Simulation summary

Q: What does HSEsol give for Xe in Im-3m (remark: doubtful: it includes the strain energy of another functional's geometry)?
A: The energy relative to hcp is 2.72 meV atom⁻¹.

Q: What does PET-OMat-S (machine-learned potential) give for Kr in Im$\bar{3}$m (remark: doubtful: it includes the strain energy of another functional's geometry)?
A: The energy relative to hcp is 0.61 meV atom⁻¹.

Task: estimate the rVV10 result for fcc Ar in Fm-3m.
Answer: energy relative to hcp 0.10 meV atom⁻¹